First-principles data

We ran r2SCAN meta-GGA on BaGaLaO6Ti in #11 and found that its density is 6.63 g/cm³ and its atomization energy per atom is 6.22 eV atom⁻¹. We ran r2SCAN+rVV10 on As3OSr3Ta in #62 and found that its density is 5.15 g/cm³, its E_hull (compound itself excluded from the hull) is -66 meV atom⁻¹ and its atomization energy per atom is 4.97 eV atom⁻¹. When ZrNTe in P4/nmm is calculated with r2SCAN meta-GGA, the density is 5.64 g/cm³, the E_hull (compound itself excluded from the hull) is 163 meV atom⁻¹, the atomization energy per atom is 5.46 eV atom⁻¹ and the electronic DOS g(EF) is 0.24 per eV per atom. When MgRu30SiZn4 in #12 is calculated with r2SCAN meta-GGA, the density is 11.35 g/cm³, the E_hull (compound itself excluded from the hull) is 51 meV atom⁻¹, the atomization energy per atom is 5.61 eV atom⁻¹ and the electronic DOS g(EF) is 0.72 per eV per atom.